Q: What does HSE06@PBE give for a freestanding sheet of ordered Sn0.5Ge0.5S2?
A: The calculated smallest direct gap is 1.893 eV.